## Mn2Mo3O8 in P63mc
r2SCAN+U results
computed least direct gap: 1.98 eV

## niobium monosulfide (NbS) in No. 187, (10$\bar{1}$0) slab
DFT (r2SCAN) results
adsorption energy of whole CH4 in r2SCAN: -0.14 eV

## Zr$_{3}$AlN in No. 63
DFT (r2SCAN) results
shear modulus: 98 GPa
Young's modulus: 240 GPa

## SrHgO2 in R-3m
hybrid DFT (HSE06) results
computed band gap: 4.0 eV

## GaAl3P4 in P-43m, (100) surface
DFT (r2SCAN) results
surface energy: 1.4 J/m2

## ordered Ba$_{0.875}$Sr$_{0.125}$TiO$_{3}$ in No. 107, substitutional In impurity at the Ti site
r2SCAN, against HSE06's band edges results
defect's acceptor level, above the valence-band top: 0.27 eV
defect's deepest level, from the nearer band edge: 0.27 eV

## RbTb2Ag3Te5 in Cmcm, neutral Te vacancy
r2SCAN+rVV10 results
remark: 4f moments left out
change of the net moment by a vacancy: 0.00 μB

## Li$_{2}$PbGeS$_{4}$ in No. 121
DFT (r2SCAN) results
net magnetic moment: 0.0 μB/atom